Simulation summary

| Crystal | Space group | Method | Electron effective mass [electron masses] |
|---|---|---|---|
| GaB2N2P | I-4m2, No. 119 | mBJ | 0.49 |